DFT results

When trigonal ordered ZrS1.5Te0.5 (P3m1) (constrained to the Sn2S3Te lattice) is calculated with rVV10 (remark: without LO-TO splitting), the maximum zone-center phonon frequency (no LO-TO splitting) is 303 cm-1.